First-principles data

Q: What does r²SCAN give for orthorhombic NbV2Si in Ama2, #40?
A: The formation energy is -0.42 eV per atom.

Q: What does HSE06 give for orthorhombic Na2AgAuTe2 in Ama2, #40?
A: The mean electron effective mass is 0.05 electron masses.

Task: estimate the SCAN+rVV10 result for orthorhombic TaAlRu in Pmma, #51.
Answer: formation energy -0.36 eV per atom

Task: estimate the AM05 result for tetragonal AgAuIn2Te4 in I-42m, #121 (remark: doubtful: it includes the strain energy of another functional's geometry).
Answer: formation energy -0.20 eV per atom

Task: estimate the MACE-MPA-0 (machine-learned potential) result for rhombohedral SrGaB2O6 in R-3, #148.
Answer: bulk modulus 104 GPa

Task: estimate the PBEsol+DMFT result for orthorhombic TiGa2 in Cmmm, #65.
Answer: largest lasting moment of a d shell in the paramagnet 0.090 μB, largest instantaneous moment of a d shell 1.636 μB and mass enhancement of the quasiparticles 1.144

Q: What does PBEsol+DMFT give for cubic V4N in Pm-3m, #221 ((110) plane strained biaxially by +0.5%)?
A: The calculated band gap is 0.00 eV.

Task: estimate the PBEsol+DMFT result for hexagonal ZnNi5 in P-62m, #189.
Answer: largest lasting moment of a d shell in the paramagnet 0.252 μB, largest instantaneous moment of a d shell 1.012 μB and mass enhancement of the quasiparticles 2.109

Q: What does r²SCAN+D3(BJ) give for rhombohedral technetium hexafluoride in R-3, #148 (at p = 1 GPa)?
A: The density of states within about 0.2 eV of the Fermi level is 1.685 states/eV per atom.

Task: estimate the WC result for triclinic KIBr6 in P-1, #2 (remark: doubtful: it includes the strain energy of another functional's geometry).
Answer: formation energy -0.67 eV per atom

Task: estimate the HSE06 result for orthorhombic La4PtCu2Pd in Pmm2, #25.
Answer: calculated band gap 0.00 eV

Task: estimate the SG4 result for rhombohedral V2TiZr2N5 in R3m, #160 (-1.5% uniaxial strain parallel to [0001]).
Answer: calculated band gap 0.00 eV